Simulation summary

intermediate minimum on the potential energy surface for the gas-phase ligand exchange IrCl3 + AlI3 → IrCl2I + AlClI2, on the triplet surface, with both reactant-side and product-side bonds by ωB97X-D3(BJ) => r_Al–Cl (bond formed during the reaction) 2.18 angstrom, Mayer bond order of the new Al–Cl bond made by the reaction 0.94